{"formula": "tetragonal Be₂SiS₄", "sg": "#121", "xc": "DFT (r2SCAN)", "atomic volume [Å3/atom]": 17.1}
{"formula": "rhombohedral CdSbSe₂I", "sg": "#160", "xc": "DFT (r2SCAN)", "static ε_r": 63.8}